Crystal  Space group  Functional  μ0M [T]
thallium neptunium fluoride (Tl2NpF6)  Cmcm  r2SCAN+U  0.22